Simulation summary

MoFe2B4 [Immm, orthorhombic] / r2SCAN / rms displacement of Mo along the a axis at 298 K 0.044 Å / root-mean-square displacement of molybdenum atoms along b at 298 K 0.048 Å / Mo c-axis RMS displacement at 298 K 0.048 Å / rms displacement of Fe along the a axis at 298 K 0.063 Å / root-mean-square displacement of iron atoms along b at 298 K 0.057 Å / Fe c-axis RMS displacement at 298 K 0.051 Å
NaSmS2 [R-3m, rhombohedral], 600 K / r2SCAN / κL,a 2.1 W/m·K / κL along b 2.1 W/m·K / lattice thermal conductivity κl in the c direction 0.92 W/m·K
Pr(SO4)Cl [P21/c, monoclinic] / r2SCAN / highest longitudinal-optic (LO) polar mode frequency 1287 cm⁻¹
SmOBr [P4/nmm] / r²SCAN+rVV10 / Sm-projected ⟨ωph⟩ 139 cm⁻¹ / O-projected ⟨ωph⟩ 440 cm⁻¹ / Br-projected ⟨ωph⟩ 104 cm⁻¹
InVO4 [Cmcm] / r2SCAN / highest longitudinal-optic (LO) polar mode frequency 1008 cm⁻¹
alpha-NbO2 [I41/a] / r2SCAN / Nb c-axis RMS displacement at 298 K 0.059 Å / Nb RMS displacement ⊥ c at 298 K 0.059 Å / O c-axis RMS displacement at 298 K 0.080 Å / O RMS displacement ⊥ c at 298 K 0.082 Å
AgBiO2 [P21/m, monoclinic], holes in the valence band / HSE06 + spin-orbit coupling / (S²σ/τ)_max at T = 300 K 20 ×10¹⁰ W/(m K² s) / (S²σ/τ)_max at T = 600 K 47 ×10¹⁰ W/(m K² s) / (S²σ/τ)_max at T = 900 K 63 ×10¹⁰ W/(m K² s)
RbSnIO6 [P6322, hexagonal], 300 K / r2SCAN / median heat-carrier speed in the most thermally conductive direction 2.2 km/s / median τ of heat-carrying phonons along the κ_max direction 10 ps
half-Heusler NbIrSn, electrons in the conduction band / HSE06 + spin-orbit coupling / thermoelectric power (TEP) at 300 K with doping of 1e+18 per cubic centimetre -437 μV K⁻¹ / thermoelectric power (TEP) at 300 K with doping of 1e+19 per cubic centimetre -244 μV K⁻¹ / thermoelectric power (TEP) at 300 K with doping of 1e+20 per cubic centimetre -88 μV K⁻¹ / thermoelectric power (TEP) at 300 K with doping of 1e+21 per cubic centimetre -28 μV K⁻¹
La2Bi2Ti3O12 [Fmm2, orthorhombic], electrons in the conduction band / r²SCAN + spin-orbit coupling / max. power factor/τ (Seebeck magnitude ≥ 100 μV/K, T = 300 K) 3.5 ×10¹⁰ W/(m K² s) / max. power factor/τ (Seebeck magnitude ≥ 100 μV/K, T = 600 K) 7.3 ×10¹⁰ W/(m K² s) / max. power factor/τ (Seebeck magnitude ≥ 100 μV/K, T = 900 K) 21 ×10¹⁰ W/(m K² s)
beta-magnesium arsenide [P-3m1, trigonal] / r2SCAN / Mg RMS displacement per axis at 298 K 0.117 Å / As RMS displacement per axis at 298 K 0.095 Å
Na5TaO5 [C2/c, monoclinic], 600 K / r2SCAN / third-order anharmonic force in classically sampled thermal configurations as a percent of the harmonic force 27 / percentage contribution of four-phonon processes to the scattering of heat-carrying phonons 13 / percentage of lattice thermal conductivity from wave-like tunnelling 33